First-principles data

Ga$_3$InTe$_2$Se$_2$ in Cm, No. 8 by SevenNet-l3i5+D3(BJ) (machine-learned potential) -> min. optical phonon freq. at Γ (imag. as negative) 35.53 cm-1
Cd$_6$SSe$_4$Te in C2, No. 5 by PBEsol -> min. optical phonon freq. at Γ (imag. as negative) 39.28 cm-1
PtRh$_2$V$_3$ in P4/mmm, No. 123 by PBEsol -> min. optical phonon freq. at Γ (imag. as negative) 82.48 cm-1
InRu$_4$Sc$_5$ in P4/mmm, No. 123 by PBEsol -> min. optical phonon freq. at Γ (imag. as negative) 49.98 cm-1
LaRhGeO in P4/nmm by MACE-MPA-0 (machine-learned potential) -> min. optical phonon freq. at Γ (imag. as negative) 54.06 cm-1
Sr$_4$Te$_3$ in R-3m, No. 166 by PET-OMat-S (machine-learned potential) -> min. optical phonon freq. at Γ (imag. as negative) 35.26 cm-1
CuNi$_6$Fe$_5$ in Cmmm, No. 65 by SevenNet-l3i5 (machine-learned potential) -> min. optical phonon freq. at Γ (imag. as negative) 109.4 cm-1
Hf2ZrV2Se10 in C2/m by rVV10 -> min. optical phonon freq. at Γ (imag. as negative) 37.99 cm-1